Computed values

Task: estimate the HSE12s result for gamma-manganese(II) sulfide (spins parallel).
Answer: net magnetization 2.50 Bohr magnetons per atom